With DFT-r2SCAN, we obtain for substitutional tungsten on an tantalum site in a-Ni50Ta50 (mean across local environments, one per site) (remark: this method missed its lab check; a learned potential made the glass; only 2 sites gave a value; sites were chosen for an easy hop of the host's atom) an activation energy of the vacancy hop relative to Ta's own (barrier difference less binding) of 0.76 eV.
Calculations on substitutional rhodium on an tantalum site in a-Ni50Ta50 (mean across local environments, one per site) with PBEsol on r2SCAN geometries (remark: the same calculation in r2SCAN missed its lab check; a learned potential made the glass; only 2 sites gave a value; sites were chosen for an easy hop of the host's atom) yield an activation energy of the vacancy hop relative to Ta's own (barrier difference less binding) of 0.88 eV.
With RPBE on r2SCAN geometries, we obtain for Rh on Ta's site in amorphous Ir45Ta55 (mean over sites) (remark: the same calculation in r2SCAN missed its lab check; a learned potential made the glass; only 2 sites gave a value; sites were chosen for an easy hop of the host's atom) an activation energy of the vacancy hop relative to Ta's own (barrier difference less binding) of 0.62 eV.
With DFT-r2SCAN, we obtain for substitutional silver on an tantalum site in a-Ta4N5 (mean across local environments, one per site) (remark: not checked against measurements; a learned potential made the glass; some hops differ from the host atom's; only 1 site gave a value; sites were chosen for an easy hop of the host's atom) an activation energy of the vacancy hop relative to Ta's own (barrier difference less binding) of 0.63 eV.